DFT results

PET-OMat-S (machine-learned potential) gives TiAu₄Al₃ (P4/mmm) (remark: without LO-TO splitting) an ω_max(Γ) of 257 cm-1.

Experiment gives InN (F-43m) a band gap of 0.61 eV (zincblende, direct). DFT (LDA) gives indium nitride (F-43m) a theoretical band gap of 0.00 eV.